Crystal & Space group & Functional & Onset of direct absorption at 1 per μm [eV] & Computed onset above band gap [eV] & Onset of direct absorption at 10 per μm [eV] & Direct absorption at 589 nm [per μm] & Efficiency of an ideal solar cell 0.5 μm thick by direct absorption [%] \\
\hline
tetragonal CdBeS$_2$ & I$\bar{4}$2d & r2SCAN shifted to the HSE06 gap & 3.63 & 0.11 & 4.44 & 0.00 & 0.9 \\
trigonal RbBiMnCl$_6$ & P$\bar{3}$1c & r2SCAN+U+rVV10 shifted to the HSE06 gap & 4.80 & 0.03 & 5.04 & 0.00 & 0.0 \\
tetragonal Rb$_2$PdF$_4$ & P4/mmm & r2SCAN shifted to the HSE06 gap & 6.81 & 2.97 & 6.94 & 0.00 & 0.0 \\
RbYSe2 & P63/mmc & r2SCAN+rVV10 shifted to the HSE06 gap & 3.62 & 0.80 & 3.68 & 0.00 & 0.6 \\